Compound	Symmetry	Functional	Remark	Result
BaScAgS2Se	Cmcm	vdW-DF-C09	-	hole eff. mass (directional harmonic avg.) 0.524 m0
WMoO6	Pm	DFT (LDA)	-	hole eff. mass (directional harmonic avg.) 1.723 m0
MgCuAgTiS₄	I-4, tetragonal	DFT-HSE06	-	hole eff. mass (directional harmonic avg.) 1.198 m0; mixing enthalpy with respect to I-4 MgAg₂TiS₄ and I-4 MgCu₂TiS₄ 0.623 meV atom⁻¹
Y₄ScAlO₉	P2₁/c, monoclinic	AM05	doubtful	hole eff. mass (directional harmonic avg.) 4.496 m0